[mBEEF] BaZrN2 [I-42d]: electron effective mass m* = 0.89 m0
[MACE-MPA-0 (machine-learned potential)] LiFeSn2O6 [R3] (remark: not the ground state): lowest ω_opt(Γ) (< 0 if imaginary) = 130.1 cm⁻¹
[DFT (PBEsol)] MgSc2Ni [P4/mmm]: second-order elastic constant C13 = 55.76 GPa, second-order elastic constant C33 = 59.86 GPa, second-order elastic constant C44 = 48.87 GPa, direction-averaged Drude plasma frequency = 4.146 eV, ωp (basal plane) = 4.435 eV, intraband plasma frequency ωp (E ∥ c) = 3.495 eV
[hybrid DFT (HSE06)] rhombohedral Ca3SiO5, uniaxial [0001] strain of +1%: calculated bandgap energy = 4.85 eV
[EAM (force field)] MoNiAl2 [Fm-3m], +3% biaxial strain in the (001) plane (remark: without LO-TO splitting): highest phonon wavenumber at q = 0 (without LO–TO splitting) = 270 cm⁻¹
[DFT (PBEsol)] ScHfZr2 [Cmmm] (remark: without LO-TO splitting): highest phonon wavenumber at q = 0 (without LO–TO splitting) = 173 cm⁻¹
[DFT (r2SCAN)] Na2InAsIBr5 [P1]: mass per unit volume = 3.849 g cm⁻³, average nearest-neighbor distance = 2.792 Å, lattice parameter a = 7.402 Å, cell length b = 7.409 Å, c = 8.000 Å, average As-site bond length (6 nearest neighbors) = 2.721 Å
[PET-OMAD-S (machine-learned potential)] Sr2CuGa3 [Pmm2]: volume per atom = 24.3 A^3/atom
[DD-RSH-CAM] In2GaF5 [I4mm], uniaxial [110] strain of +1%: calculated lowest direct bandgap = 4.768 eV
[DFT (r2SCAN)] Y2PdAg [P4/mmm]: phonon contribution to the basal-plane electrical resistivity at room temperature = 17.60 μΩ·cm, ρph(300 K) along c = 18.63 μΩ·cm, electron-phonon coupling parameter = 0.479, average distance an electron travels between collisions at room temperature = 5.571 nm
[DFT (LDA)] ZrGe2 [Cmcm]: DOS within ~0.2 eV of EF = 0.276 states/eV per atom
[PET-OMat-S+D3(BJ) (machine-learned potential)] Cu2Ga2STe3 [C2], +3.6% [100]/[010] shear strain (remark: without LO-TO splitting): highest phonon wavenumber at q = 0 (without LO–TO splitting) = 308 cm⁻¹